[r2SCAN] K2AgPbF6 in P2_1/c: electrons per atom (filled shells, Pb 6p) = 0.7, band centre from the Fermi level (filled shells, Pb 6p) = -4.86 eV, electrons per atom (filled shells, F 2p) = 5.7, band centre from the Fermi level (filled shells, F 2p) = -3.90 eV